First-principles data

With PBE0-D3(BJ), we obtain for the gas-phase reaction AsI2 → AsI + I an As-I bond distance to the departing ligand in the reactant complex of 2.520 Å, a total Wiberg-Mayer bond order to the leaving ligand of 1.12, a relaxed force constant of the bond that breaks of 166 N/m, a sum of Bader atomic charges over the leaving ligand in the reactant of -0.21 e and an electronic dissociation energy to frozen fragments of 230 kJ/mol.